First-principles data

| Compound | Symmetry | Case | Theory | Remark | ΔE<sub>f</sub> [eV] |
|---|---|---|---|---|---|
| Fe3PtNi4 | R-3m | neutral Ni vacancy (next to 6 Fe and 6 Ni), 32-atom cell, from the pure elements | r2SCAN meta-GGA | - | 1.91 |
| Ba<sub>8</sub>Pt<sub>3</sub>Pd<sub>2</sub> | C2/m | neutral vacant Pt site (site 1 of 2), 26-atom supercell, referenced to the pure elements | r2SCAN+rVV10 | - | 1.21 |
| V<sub>13</sub>Cr<sub>3</sub> | Amm2 | neutral interstitial H, 32-atom cell, Cr-rich growth conditions | DFT-LDA | doubtful: it includes the strain energy of another functional's geometry | -0.88 |
| AgCu<sub>4</sub>F<sub>8</sub> | C2/m | neutral vacant F site (site 1 of 3), 26-atom supercell, referenced to the pure elements | DFT (PBEsol) | - | 2.72 |
| Rb<sub>2</sub>LaBiS<sub>4</sub> | P2/m | neutral vacant S site (next to 2 Bi and 1 La), 32-atom supercell, referenced to the pure elements | WC | doubtful: it includes the strain energy of another functional's geometry | 2.89 |
| BaAg<sub>2</sub>CuF<sub>8</sub> | I-4 | neutral vacant Ag site (4-fold site), 24-atom supercell, referenced to the pure elements | HSE06 hybrid DFT | doubtful: it includes the strain energy of another functional's geometry | 5.02 |
| ZrTi2SnS8 | P2/m | neutral Sn interstitial, 24-atom cell, from the pure elements | r2SCAN+D3(BJ) | - | 0.54 |
| Ga<sub>7</sub>AlN<sub>5</sub>P<sub>3</sub> | Pm | neutral N self-interstitial, 32-atom supercell, referenced to the pure elements | PET-OMat-S (machine-learned potential) | doubtful | 2.21 |
| Li<sub>2</sub>SrSnSe<sub>4</sub> | I-42m | neutral Li self-interstitial, 32-atom supercell, referenced to the pure elements | rSCAN | doubtful: it includes the strain energy of another functional's geometry | 0.20 |
| Ag<sub>2</sub>CuAlSe<sub>4</sub> | I-4 | neutral interstitial O, 32-atom supercell, referenced to the pure elements | SOGGA | doubtful: it includes the strain energy of another functional's geometry | -1.24 |
| HfNi3Ge2 | P63/mmc | neutral Ge-on-Ni antisite (11-fold site), 36-atom cell, from the pure elements | r2SCAN+rVV10 | - | 1.83 |
| La8RuIrPt2 | P2/m | neutral Pt vacancy, 24-atom cell, from the pure elements | r2SCAN meta-GGA | - | 2.89 |
| VNi<sub>5</sub>In | P4/mmm | neutral vacant Ni site (12-fold site), 28-atom supercell, referenced to the pure elements | SOGGA11 | doubtful: it includes the strain energy of another functional's geometry | 1.05 |
| Ti2CoAl2 | I4mm | neutral Ti-on-Co antisite, 25-atom cell, from the pure elements | DFT (PBEsol) | - | 1.81 |
| SiSn | P3m1 | neutral Sn vacancy (site 3 of 4), 32-atom cell, Sn-rich | HSE06 hybrid DFT | doubtful: it includes the strain energy of another functional's geometry | 2.69 |
| BaCa3Pd | Pm-3m | neutral Pd vacancy, 40-atom cell, from the pure elements | r2SCAN+SOC | doubtful: it includes the strain energy of another functional's geometry | 1.50 |